Q: What does r²SCAN give for MoWS<sub>4</sub> in R3m (biaxially strained by +2.25% in the (0001) plane, cell otherwise fixed)?
A: The harmonic mean of the directional hole effective masses is 0.581 m_0.